Simulation summary

We ran r²SCAN-D4/SMD//B3LYP-D4 on the reaction of NH2OH, via its O atom, with the SiO2 cluster model Si(OH)2F-OSiH3 that breaks the Si–O bond in aqueous solution (explicit solvation by 3 further H2O, 1 mol dm⁻³ etchant, by an associative mechanism) (remark: this method missed its lab check) and found that its Gibbs energy barrier at 25 °C (largest rise from the reactants or any minimum reached first) is 70.3 kJ/mol and its log10 of the Eyring rate per bond in s⁻¹ (25 °C, 1 mol/L of etchant) is 0.5.